Ta2Hf2Ru in I4/mmm; r2SCAN; lowest optical-branch frequency at the BZ center (negative for an imaginary mode) 78.79 cm^-1
trigonal SrTiV₂O₈ in P3̄m1; PET-MAD-S 1.6 (machine-learned potential); mean atomic volume 14.6 Å³ per atom
cubic InSnBi in F4̄3m; PET-OMat-S (machine-learned potential); polycrystalline longitudinal sound velocity 2.765 km/s; polycrystalline shear wave velocity 1.167 km/s; elastic Debye temperature θD 120.2 K
rhombohedral ZnReO₃ in R3̄; r2SCAN (remark: without LO-TO splitting); highest phonon wavenumber at q = 0 (without LO–TO splitting) 771 cm^-1
α-CdSO₄ in Pmn2₁, at 8 gigapascals; PBEsol (remark: without LO-TO splitting); highest phonon wavenumber at q = 0 (without LO–TO splitting) 1154 cm^-1
α-Ta₂C in P3̄m1; LDA (remark: doubtful); ⟨vF⟩ 3.948 10⁵ m/s
ZrWMoN2 in Cc; vdW-DF-cx; average DOS within approximately ±0.2 eV of the Fermi level 0.435 states/eV per atom
hexagonal Hf₂GaO in P6₃/mmc; HSE06; incompressibility 161 GPa
orthorhombic Ni₅Al₃ in Cmmm, (010) biaxial strain, ε = +3%; CHGNet 0.3.0 (machine-learned potential) (remark: doubtful: it relaxed to a cell whose proportions differ from the given one's by over 8%); lowest optical-branch frequency at the BZ center (negative for an imaginary mode) 35.71 cm^-1
VNIF3 in P-1; r2SCAN+D3(BJ); formation energy from the elements -1.89 eV per atom
powellite (CaMoO₄), (110) biaxial strain, ε = +2%; MACE-MPA-0 (machine-learned potential); energy difference ΔE with respect to the unstrained lattice 3.862 meV atom⁻¹; average in-plane stress (tensile positive) 2.179 GPa
hexagonal BaPdSb in P6̄m2; r2SCAN-L; average DOS within approximately ±0.2 eV of the Fermi level 0.694 states/eV per atom; ⟨vF⟩ 4.211 10⁵ m/s
cubic MgMo₂O₄ in Fd3̄m, at 6 gigapascals; MS-PBEl; average DOS within approximately ±0.4 eV of the Fermi level 0.456 states/eV per atom
Au2AgZn in Pm; PBEsol; lattice parameter a 2.857 Å; b 4.294 Å; c-axis length 5.447 Å; volumetric mass density 14.55 g/cm³; mean nearest-neighbour distance 2.657 Å; lattice angle β of the conventional cell 104.4 deg
orthorhombic Pb₂SbAsO₄I₂ in Amm2; vdW-DF3-opt1; direction-averaged hole mass mh (harmonic mean) 1.087 m_0
orthorhombic tridymite (SiO₂) in C222₁, under uniaxial strain of -0.8% in the [100] direction; HSE06; calculated Eg 7.41 eV [measured: unstrained SiO2 (quartz, P3121): band gap 9.0 eV (approximate)]
rhombohedral FeHfF₆ in R3̄m; PET-OMat-S (machine-learned potential); lowest optical-branch frequency at the BZ center (negative for an imaginary mode) 23.89 cm^-1
BaHSCl in P63mc; PBEsol; calculated Eg 3.34 eV
triclinic ordered KInSi₁.₅Ge₀.₅O₆ in P1; PBEsol; average high-frequency dielectric constant 3.257; orientationally averaged refractive index in the long-wavelength limit 1.805
tetragonal Ti₃ReAu₂ in P4/mmm; r2SCAN; volumetric mass density 12.21 g/cm³; mean nearest-neighbour distance 2.741 Å; lattice parameter a 3.118 Å; c-axis length 10.12 Å; mean Au-site bond distance (CN = 14) 3.008 Å
tI16-B₂CO, at 10 gigapascals; SevenNet-l3i5 (machine-learned potential); mean atomic volume 6.1 Å³ per atom
trigonal BiTeF in P3m1; HSE06+D3; lowest optical-branch frequency at the BZ center (negative for an imaginary mode) 77.34 cm^-1
monoclinic MgCd₅S₄Se₂ in Cm; HSE06; calculated lowest direct bandgap 2.178 eV
monoclinic Sr₂SnPbSi in Pm; HSE06; elastic Debye temperature θD 168.2 K